W adatom on the bcc W(310) surface, in a larger cell of 156 sites, ideal cut by DFT (PBEsol) (remark: the same calculation in r2SCAN missed its lab check) -> migration barrier (along [001]) 2.10 eV, migration barrier (across [001]) 2.93 eV
Pd2Si (space group #189), vacancy on the Si sublattice (V_Si) by r2SCAN meta-GGA (remark: this method missed its lab check on diffusion in compounds; the crystal distorts easily, so it may depend on the cell) -> migration barrier (along c) 0.01 eV, activation energy of diffusion, formation plus migration (along c, stoichiometric crystal at 300 °C) 1.47 eV
CoSi (space group #198), vacancy on the Si sublattice (V_Si) by RPBE (remark: the same calculation in r2SCAN missed its lab check on diffusion in compounds) -> migration barrier 0.92 eV, activation energy of diffusion, formation plus migration (stoichiometric crystal at 300 °C) 2.46 eV
β-Ga2O3 (space group #12), vacancy-assisted diffusion of substitutional Ge on Ga sites, path: the lowest for long-range travel along one line, charge -2 by r2SCAN meta-GGA (remark: not checked against measurements) -> migration barrier 2.87 eV, migration volume (positive if pressure raises the barrier) -2.7 Å³, slope of the migration barrier with tensile biaxial strain in the (001) plane -30 meV/%, slope of the migration barrier with tensile strain under uniaxial stress along [100] 104 meV/%